DFT results

Compound & Space group & System & Theory & Remark & Result \\
\hline
tantalum oxide (Ta2O5) & Pmma & electron carriers & r²SCAN with spin–orbit coupling & - & peak relaxation-time-normalized power factor at 300 K with S at least 100 μV K⁻¹ in absolute value 5.6 ×10¹⁰ W/(m K² s); peak relaxation-time-normalized power factor at 600 K with S at least 100 μV K⁻¹ in absolute value 23 ×10¹⁰ W/(m K² s) \\
YCuZnAs2 & P3m1 & - & r2SCAN & - & maximum polar LO phonon wavenumber 238 cm⁻¹ \\
MgZnSi2As4 & I-4 & - & HSE06 with spin–orbit coupling & - & ratio of a-axis electrical conductivity to relaxation time at 900 K without doping 9.9e-05 ×10¹⁸ per Ω m s; intrinsic c-axis conductivity normalised by the relaxation time τ at 900 K 8.7e-05 ×10¹⁸ per Ω m s \\
Sc-Cu-In compound ScCu4In & F-43m & - & r²SCAN with spin–orbit coupling & The undoped crystal's own electrons and holes change the coefficient by 10 μV/K or more up to 10²¹ per cm³ at 300 K, up to 10²¹ at 600 K and up to 10²¹ at 900 K, and the second set's often at heavier doping and lower temperature too. Those values hang on the overlap, and on giving electrons and holes the same relaxation time. r2SCAN can close a real gap. HSE06 gives these bands no gap & intrinsic carrier conc. (T = 300 K) 1.8e+20 per cm³; intrinsic carrier conc. (T = 600 K) 2.3e+20 per cm³; intrinsic carrier conc. (T = 900 K) 3.2e+20 per cm³ \\
zinc tungsten oxide (Zn2WO4) & C2/c & at 300 K & r²SCAN+U & - & phonon frequency at 50% of cumulative κ_lat (grain size 100 nm) 56 cm⁻¹; phonon frequency at 90% of cumulative κ_lat (grain size 100 nm) 446 cm⁻¹ \\
ordered Sn0.5Ge0.5Te & R-3m & - & HSE06 with spin–orbit coupling & - & undoped Seebeck coefficient α at 300 K (scattering rate ∝ DOS) 232 uV/K; undoped Seebeck coefficient α at 600 K (scattering rate ∝ DOS) 114 uV/K; undoped Seebeck coefficient α at 900 K (scattering rate ∝ DOS) 79 uV/K \\
ThPt2B2C & I4/mmm & - & r2SCAN & - & DOS at EF with SOC 0.39 per eV per atom \\
KLaSiSe4 & P2_1 & - & r²SCAN+rVV10 and r²SCAN & - & band center of the strongest IR absorption 454 cm⁻¹; integrated molar absorption coefficient of the strongest IR band 341 km/mol; total infrared intensity 1451 km/mol; maximum polar LO phonon wavenumber 473 cm⁻¹ \\
GdCl3 & P63/m & - & r²SCAN and HSE06 & - & band center of the strongest IR absorption 143 cm⁻¹; integrated molar absorption coefficient of the strongest IR band 375 km/mol; total infrared intensity 734 km/mol; maximum polar LO phonon wavenumber 253 cm⁻¹ \\
magnesium zinc tin oxide (MgZnSnO4) & Imma & electron carriers & r²SCAN with spin–orbit coupling & - & thermopower at 300 K for a doping level of 1e+18 cm⁻³ -331 uV/K; thermopower at 300 K for a doping level of 1e+19 cm⁻³ -150 uV/K; thermopower at 300 K for a doping level of 1e+20 cm⁻³ -41 uV/K \\
ZnAs2O4 & P42/mbc & at 600 K & r2SCAN & - & a-axis lattice thermal conductivity 1.2 W/m·K; lattice thermal conductivity κl in the b direction 1.2 W/m·K; lattice thermal conductivity along [001] 2.6 W/m·K \\
CaGe4O9 & C2 & at 600 K & r2SCAN & - & cubic anharmonic force as a percentage of the harmonic force at classical thermal displacements 20; percentage contribution of four-phonon processes to the scattering of heat-carrying phonons 10; coherence contribution to lattice thermal conductivity in percent 25 \\
CuAu-ordered CuAlSe2 & P-4m2 & - & r²SCAN+rVV10 and r²SCAN & - & band center of the strongest IR absorption 295 cm⁻¹; integrated molar absorption coefficient of the strongest IR band 723 km/mol; total infrared intensity 895 km/mol; maximum polar LO phonon wavenumber 388 cm⁻¹ \\
orthorhombic HgO & - & at 300 K & r²SCAN+rVV10 & - & cubic anharmonic force as a percentage of the harmonic force at classical thermal displacements 19; percentage contribution of four-phonon processes to the scattering of heat-carrying phonons 18; coherence contribution to lattice thermal conductivity in percent 3 \\
lanthanum yttrium oxide (La5Y3O12) & I2_12_12_1 & - & r2SCAN & - & r.m.s. amplitude of vibration of oxygen parallel to the a axis at 298 K 0.084 angstrom; √⟨u_b²⟩ of O at 298 K 0.085 angstrom; rms vibrational amplitude of oxygen in the c direction at 298 K 0.085 angstrom \\
Li2IrGa & F-43m & electrons & HSE06 with spin–orbit coupling & - & thermopower at 900 K for a doping level of 1e+18 cm⁻³ -10 uV/K; thermopower at 900 K for a doping level of 1e+19 cm⁻³ -10 uV/K; thermopower at 900 K for a doping level of 1e+20 cm⁻³ -10 uV/K; thermopower at 900 K for a doping level of 1e+21 cm⁻³ -9 uV/K \\
RhSnTe & P21/c & electrons & r²SCAN with spin–orbit coupling & The undoped crystal's own electrons and holes change the coefficient by 10 μV/K or more up to 10¹⁸ per cm³ at 300 K, up to 10¹⁹ at 600 K and up to 10²⁰ at 900 K, and the second set's often at heavier doping and lower temperature too. Those values, of which some even have their sign reversed, hang on the gap, and on giving electrons and holes the same relaxation time. r2SCAN usually makes a gap too narrow. HSE06 gives these bands a gap of 0.49 eV & peak relaxation-time-normalized power factor at 300 K with S at least 100 μV K⁻¹ in absolute value 16 ×10¹⁰ W/(m K² s) \\
6H-RbZnF3 & - & electron carriers & HSE06 with spin–orbit coupling & - & thermopower at 300 K for a doping level of 1e+18 cm⁻³ -392 uV/K; thermopower at 300 K for a doping level of 1e+19 cm⁻³ -200 uV/K; thermopower at 300 K for a doping level of 1e+20 cm⁻³ -64 uV/K \\
strontium zinc iridium oxide (Sr2ZnIrO6) & P-1 & - & r²SCAN and HSE06 & - & band center of the strongest IR absorption 618 cm⁻¹; integrated molar absorption coefficient of the strongest IR band 1678 km/mol; total infrared intensity 10154 km/mol; maximum polar LO phonon wavenumber 741 cm⁻¹ \\
Na3TlBr6 & P21/c & - & r²SCAN+rVV10 & - & r.m.s. amplitude of vibration of bromine parallel to the a axis at 298 K 0.176 angstrom; √⟨u_b²⟩ of Br at 298 K 0.167 angstrom; rms vibrational amplitude of bromine in the c direction at 298 K 0.184 angstrom \\
Al2AsP & P-4m2 & at 600 K & r2SCAN & - & phonon thermal conductivity 27 W/m·K; lattice thermal conductivity without isotope scattering 27 W/m·K; lattice thermal conductivity of a polycrystal with 100 nm grains 12 W/m·K; lattice thermal diffusivity (D_lat) 15 mm²/s; isochoric heat capacity per unit volume 1.83 MJ/(m³ K); heat-capacity-weighted mean anharmonic linewidth relative to frequency (%) 0.86 \\
indium aluminum arsenide (InAl2As3) & Cc & - & r²SCAN+rVV10 and r²SCAN & signs depend on the cell's orientation & piezo constant e11 0.01 C m⁻²; piezo constant e12 -0.02 C m⁻²; piezo constant e13 0.01 C m⁻²; piezo constant e15 0.01 C m⁻²; piezo constant e24 0.01 C m⁻²; piezo constant e26 -0.02 C m⁻² \\
YAgSb2 & P4/nmm & - & r2SCAN & - & ρa(300 K) 18 uOhm cm; resistivity ρc at T = 300 K 100 uOhm cm \\
Ag2HgSiSe3S & Cm & p-type transport & r²SCAN with spin–orbit coupling & The undoped crystal's own electrons and holes change the coefficient by 10 μV/K or more up to 10¹⁸ per cm³ at 600 K and up to 10¹⁹ at 900 K, and the second set's often at heavier doping and lower temperature too. Those values, of which some even have their sign reversed, hang on the gap, and on giving electrons and holes the same relaxation time. r2SCAN usually makes a gap too narrow. HSE06 gives these bands a gap of 1.21 eV & thermopower at 300 K for a doping level of 1e+18 cm⁻³ 515 uV/K; thermopower at 300 K for a doping level of 1e+19 cm⁻³ 322 uV/K; thermopower at 300 K for a doping level of 1e+20 cm⁻³ 158 uV/K; thermopower at 300 K for a doping level of 1e+21 cm⁻³ 53 uV/K \\